| Compound | Symmetry | Method | Energy of the dominant peak in the electron energy-loss spectrum from time-dependent DFT [eV] |
|---|---|---|---|
| LiAl₃Si₆ | No. 51 | time-dependent r2SCAN | 16.0 |